A C atom (in C6H6N; bonded to N and 2 C) of the adsorbed product of the step OH* + aniline → NHPh* + H2O on hydroxylated α-Al2O3(0001), with 15.3 bridging OH per nm² (coverage 0.73 per nm²) was studied in HSE06 ΔSCF on r2SCAN+rVV10 geometries (remark: not checked against measurements; the product may have lower forms), where its C 1s binding energy shift vs. C bound to N and 2 C in gaseous aniline equals -1.69 eV.
A C atom (in C10H24MoN3; bonded to 3 H and N; one of 2 alike) of the adsorbed product of the step O-H* + Mo(NtBu)2(NMe2)2 → O-Mo(NtBu)2(NMe2)* + HNMe2 on OH-terminated α-cristobalite SiO₂(101) bearing 4.9 single Si–OH groups per square nanometer (at a coverage of 0.61/nm²) was studied in HSE06 ΔSCF on r2SCAN+rVV10 geometries (remark: not checked against measurements; the product may have lower forms), where its core-level C 1s binding-energy shift (relative to C bonded to 3 H and N in gaseous Mo(NtBu)2(NMe2)2) equals 0.47 eV.
A C atom (in C9H9O3Ru; bonded to O and Ru; one of 3 alike) of the adsorbed product of the step Ru(dmbd)(CO)3 → C9H9O3Ru* + H* (Ru(dmbd)(CO)3 dissociates at a C-H bond of one of the diene's methyls; dmbd = 2,3-dimethylbutadiene) on adsorbate-free Ru(0001) (at a coverage of 0.99/nm²) was studied in PBEsol ΔSCF on r2SCAN+rVV10 geometries (remark: not checked against measurements; the product may have lower forms; a charge-transfer final state, so the main line may lie higher), where its C 1s core-level shift (CLS), vacuum-referenced by adding the adsorbate-free surface's work function, from the C with bonded neighbors O and Ru in gaseous Ru(dmbd)(CO)₃ equals -1.13 eV.
A C atom (bonded to H, 2 C and Ru; one of 5 alike) of intact adsorbed RuCpEt(CO)2 on adsorbate-free Mo(110) (at a coverage of 0.89/nm²) was studied in PBEsol ΔSCF on r2SCAN+rVV10 geometries (remark: not checked against measurements), where its core-level C 1s binding-energy shift (relative to C bonded to H, 2 C and Ru in gaseous RuCpEt(CO)2, after adding the adsorbate-free surface's work function) equals -1.33 eV.
A C atom (bonded to 2 O, and to 2 W of the surface) of intact adsorbed CO2 on adsorbate-free W(110) (at a coverage of 0.88/nm²) was studied in PBEsol ΔSCF on r2SCAN+rVV10 geometries (remark: not checked against measurements; at best metastable, as a reacted form is lower), where its C 1s BE shift from C with 2 bonded O neighbors in CO₂ vapor (WF of the adsorbate-free surface added) equals -6.52 eV.
Within PBEsol ΔSCF on r2SCAN+rVV10 geometries, a C atom (bonded to 2 Ru and 2 Al of the surface) of reacted CF (split into C (on Al and Ru) and F (on Al and Ru)) on RuAl(110) (clean surface) (at a coverage of 1.00/nm²) (remark: not checked against measurements; other products may be lower) is found to have a C 1s BE shift from C with 4 bonded H neighbors in CH₄ vapor (WF of the adsorbate-free surface added) of -2.47 eV.
A C atom (bonded to 3 H and N; one of 8 alike) of intact adsorbed Zr(NMe2)4 on hydroxylated (1̄11) face of monoclinic-phase HfO₂ bearing 2.3 terminal and 2.3 bridging OH groups per square nanometer (at a coverage of 0.76/nm²) was studied in HSE06 ΔSCF on r2SCAN+rVV10 geometries (remark: not checked against measurements; at best metastable, as a reacted form is lower), where its core-level shift (CLS) of C 1s relative to C with 3 H and one N as bonded neighbours in the isolated Zr(NMe2)4 molecule equals -0.72 eV.
Within HSE06 ΔSCF on r2SCAN+rVV10 geometries, a C atom (in C9H24HfN3; bonded to 2 H, N and C; one of 3 alike) of the adsorbed product of the step Si-H* + Hf(NEtMe)4 → Si-Hf(NEtMe)3* + HNEtMe on Si(111) slab with every first-layer Si singly terminated by H (at a coverage of 0.87/nm²) (remark: not checked against measurements; the product may have lower forms) is found to have a C 1s core-level shift with respect to C bound to 2 H, N and C in gaseous TEMAH of 0.02 eV.